Computed values

With rev-vdW-DF2, we obtain for the band of the Si-Si stretch of SiH3 bonded to Si (one mode per cell) at the reacting site after the step Si2H6(g) → Si2H5* + H* (at the two atoms of one dimer (bare Si and bare C)) on clean (2 × 1) Si(001) surface (simulation cell of 2.4 nm²) (remark: the product may have lower forms) a harmonic wavenumber of 408 cm-1.